Computed values

Q: What does DFT (r2SCAN) give for thulium cobalt germanide (TmCoGe2) (Cmcm)?
A: The mean atomic volume is 17.0 Å³/atom.

Task: estimate the DFT (r2SCAN) result for intermetallic Pd2ZnIn4 (R-3m).
Answer: ε2^inter(3 eV) 6.1 and ε2^inter(5 eV) 4.2

Q: What does DFT (r2SCAN) give for intermetallic Ti3CrIr2 (P4/mmm)?
A: The magnetisation μ0M is 0.047 T and the DOS spin polarization at EF is -38 %.

Task: estimate the DFT (r2SCAN) result for stannite Cu2BeSnS4.
Answer: elastic stiffness constant C11 114 GPa, elastic stiffness constant C12 69.8 GPa, elastic stiffness constant C13 65.1 GPa, elastic stiffness constant C33 114 GPa, elastic stiffness constant C44 49.5 GPa and elastic stiffness constant C66 53.1 GPa

Task: estimate the DFT (r2SCAN) result for intermetallic Ca2Cu15Ga2 (R-3m).
Answer: average Bader volume of Ca 12.9 Å3, average Bader volume of Cu 13.8 Å3 and average Bader volume of Ga 14.8 Å3

Q: What does DFT (r2SCAN) give for δ-Ti3Hg?
A: The elastic stiffness constant C11 is 133 GPa, the elastic stiffness constant C12 is 106 GPa and the elastic stiffness constant C44 is 83.3 GPa.

Task: estimate the DFT (r2SCAN) result for calcium magnesium phosphide (CaMg5P4) (P-3m1).
Answer: mean atomic volume 20.5 Å³/atom

Q: What does DFT (r2SCAN) give for intermetallic SrCa2Rh (Cmcm)?
A: The bare plasma frequency ωpl is 2.99 eV, the rms electron group velocity at EF is 4.35 ×10⁵ m/s, the electrical resistivity times electron MFP is 24.9 ×10⁻¹⁶ Ω m², the smallest principal plasma frequency is 2.87 eV, the largest principal plasma frequency is 3.14 eV and the ρ0λ along the best axis is 23.0 ×10⁻¹⁶ Ω m².